DFT results

crystal & space group & case & functional & remark & formation energy with Fermi level in mid gap [eV] & most stable charge with Fermi level in mid gap [e] & formation energy with Fermi level at valence band top (charge +1) [eV] & formation energy with Fermi level at valence band top (charge 0) [eV] & formation energy with Fermi level at valence band top (charge -1) [eV] \\
\hline
luzonite Ga3AlAs4 & P-43m & Re on Al's site, an ordered alloy, with the pure elements as reservoirs & DFT-HSE06 & a hybrid suits this metal reservoir poorly; not checked against measurements & 3.47 & 0.00 & 3.09 & 3.47 & 5.12 \\